Pd [Fm-3m], interstitial P, most stable site, P next to 6 Pd; r²SCAN (remark: run without spin, though r2SCAN would give the crystal moments); shortest P-Pd distance 2.17 Å; distance of P from the nearest ideal Pd site 1.96 Å